Computed values

At the r2SCAN meta-GGA level, CaPtAl4 [Cmcm] shows an interband ε2 (3 eV) of 16 and an interband ε2 (5 eV) of 5.8.